When tetragonal ordered Sn0.2Si0.8C (space group I-4m2) is calculated with r2SCAN, the formation enthalpy is -0.1 eV per atom.
We ran LDA on monoclinic Ba4AlGaTe8 (space group Pm) (remark: doubtful: it includes the strain energy of another functional's geometry) and found that its formation enthalpy is -1.1 eV per atom.